## Co$_2$MnGe$_{0.5}$Sn$_{0.5}$ in Fm$\bar{3}$m, random substitutional alloy
DFT-r2SCAN results
alloy formation energy relative to the end members: 14.0 meV per atom
regular-solution interaction parameter: 0.224 eV per shared site
spin magnetisation per atom: 1.27 μ_B/atom
density: 9.04 g/cm3
volume expansion relative to Vegard's rule: 0.1 %

## Be$_2$Si$_2$AsP$_3$ in C2
DFT-r2SCAN results
theoretical bandgap energy: 1.29 eV

## Pb3SnTe4 in P4/mmm, Te vacancy, site 1d at 0.5 0.5 0.5
r2SCAN+rVV10 with HSE06 band edges results
remark: further charges may be stable
(2+/0) thermodynamic transition level above the valence band edge: 0.28 eV
(2+/0) thermodynamic transition level below the conduction band edge: 0.37 eV

## LiGe2N3 in Cmc21, (010) surface, ending in LiGe2N2 over N
DFT-r2SCAN results
γ$_{surf}$: 1.65 J m⁻²